Computed values

When the gas-phase reaction ZrMe4 → ZrMe3 + Me is calculated with PBE0-D3(BJ) (remark: not checked against measurements), the ΔH_diss(298 K) of the bond is 304.8 kJ/mol and the ΔrS(298 K, 1 bar) is 156 J/(mol K).
We ran r²SCAN on the niobium–nitrogen complex (Nb_Hf–N_i) in monoclinic HfO2 (charge 0, at a 3-fold site of O, C1 symmetry, atom: the defect's N, with 1 O, 1 Nb and 2 Hf as neighbours) (remark: the structure may be metastable in r2SCAN) and found that its highest single-atom vibrational wavenumber with all other atoms frozen is 795 cm-1, its middle principal Einstein frequency of the atom with the rest of the lattice held fixed is 569 cm-1 and its Einstein wavenumber along the softest principal axis (all other atoms fixed) is 423 cm-1.
We ran DD-PBE0 on a pair of hydrogen atoms in a single oxygen vacancy in a-InGaZnO4 at a low density of 4.75 g/cm³ (mean over sites) (remark: a learned potential made the glass; not checked against measurements; a larger cell would probably lower r2SCAN's barrier at some sites) and found that its lowest energy barrier for two metal-bonded hydrogen atoms to combine into H2 in a single hop (charge state 0) is 1.45 eV and its lowest energy barrier for converting two metal-bonded hydrogen atoms into one metal-bonded hydrogen and a hydroxyl group in a single hop (charge state 0) is 1.51 eV.
We ran transition-state theory on rev-vdW-DF2//r²SCAN+rVV10 on the reaction MoCl5 → MoCl4* + Cl* at a full inhibitor layer of pivalic acid (bound by tBuCOOH → C5H9O2* + ½ H2; 3.9 per nm²) on clean TiN(100) (1.78 nm² cell, gas at 10 Pa) (remark: not checked against measurements; a product has no bond to the surface, and might desorb; an unconfirmed saddle; each molecule is taken to wait as the bound ion; the reference layer relaxed to a lower form; with estimated vibrations) and found that its decadic logarithm of the reverse reaction rate constant, k in s⁻¹, at 400 °C is -1.3.